Calculated properties

- amorphous SiO2 with 4.1 OH per nm², reaction O-H* + HfCp(NMe2)3 → O-Hf(C5H5)(NMe2)2* + HNMe2 (HfCp(NMe2)3 = (cyclopentadienyl)tris(dimethylamido)hafnium) at a full inhibitor layer of 2,2,6,6-tetramethyl-3,5-heptanedione (enol) (bound by Hthd + OH* → C11H19O2* + H2O; 1.4 per nm²), 1.45 nm² cell, gas at 10 Pa: transition-state theory on HSE06-D3(BJ)//r2SCAN+rVV10 (remark: not checked against measurements; one patch of a glass that a learned potential made; the reference layer relaxed to a lower form; the slab has a lower form; with estimated vibrations) Arrhenius activation energy of the reaction from the adsorbed state at 250 °C 1.45 eV, lg(k/s⁻¹) for the reaction starting from the adsorbed state, 250 °C -4.4, log10(k_rev/s⁻¹) at 250 °C 9.8, log10 of the reaction probability per surface collision at 250 °C -15.7
- amorphous Al2O3 surface bearing 7.2 OH groups per nm², reaction Mo(C6H6)2 → Mo(C6H6)* + C6H6, 1.11 nm² supercell, gas pressure 10 Pa: transition-state theory on optB88-vdW//r2SCAN+rVV10 (remark: r2SCAN+rVV10 missed its lab check on sticking probabilities; a higher saddle may lie on the way; a lower path may exist; an upper limit; one patch of a glass that a learned potential made; the slab has a lower form) Arrhenius activation energy of the reaction from the adsorbed state at 250 °C 1.60 eV, lg(k/s⁻¹) for the reaction starting from the adsorbed state, 250 °C -1.9
- amorphous HfO2 surface bearing 6.7 OH groups per nm², reaction O-H* + Hf(MeCp)2Me(OMe) → O-Hf(MeCp)2(OMe)* + CH4 (Hf(MeCp)2Me(OMe) = methoxo(methyl)bis(methylcyclopentadienyl)hafnium) at a full inhibitor layer of butylphosphonic acid (bound by BuPO3H2 + OH* → PC4H10O3* + H2O; 3.3 per nm²), less one molecule per cell,, 1.19 nm² supercell, gas pressure 10 Pa: transition-state theory on HSE06-D3(BJ)//r2SCAN+rVV10 (remark: not checked against measurements; an unconfirmed saddle; one patch of a glass that a learned potential made; with estimated vibrations) Arrhenius activation energy of the reaction from the adsorbed state at 250 °C 0.95 eV, lg(k/s⁻¹) for the reaction starting from the adsorbed state, 250 °C 2.3, log10 of the reaction probability per surface collision at 250 °C -4.2
- clean (0001) surface of cobalt, reaction [C6H5N]H* + MoO2Cl2 → [C6H5N]MoO2Cl* + HCl at a full inhibitor layer of aniline (bound by aniline → C6H6N* + ½ H2; 2.0 per nm²), 1.47 nm² supercell, gas pressure 10 Pa: transition-state theory on r2SCAN+rVV10 (remark: not checked against measurements; from a constrained structure, not a true saddle; with estimated vibrations) Arrhenius activation energy of the reaction from the adsorbed state at 400 °C 1.04 eV, log10 of the prefactor of the reaction from the adsorbed state in s⁻¹ at 400 °C 13.2, lg(k/s⁻¹) for the reaction starting from the adsorbed state, 400 °C 5.4, log10(k_rev/s⁻¹) at 400 °C 1.7, log10 of the reaction probability per surface collision at 400 °C 0.0